First-principles data

crystal & system & theory & remark & minimum center–ligand bond length r(Fe–C) [Å] & longest centre–ligand distance r_max(Fe–C) [Å] \\
\hline
gaseous Fe(cod)⁻ & quartet, anion of: (1,5-cyclooctadiene)iron & ωB97X-D3(BJ) & a ground state's spin is unsure; more diffuse functions might bind the anion more & 2.067 & 2.079 \\